melilite-type Be2La2GeO7 by r2SCAN => strongest infrared line 528 cm-1, strongest infrared line's intensity 1557 km/mol, total infrared intensity 9665 km/mol, highest polar longitudinal frequency 992 cm-1
orthorhombic IrIn2O6 [No. 58] by r2SCAN => nearest neighbours (Ir–O) 1.88 Å, nearest neighbours (In–O) 2.10 Å